DFT results

Compound	Space group	Theory	Remark	Excess enthalpy over a mechanical mixture of I4/mmm TiVNi2Si4 and I4/mmm TiVNi2Ge4 [meV/atom]
TiVNi2Si2Ge2	Fmmm	LDA	doubtful: it includes the strain energy of another functional's geometry	21.32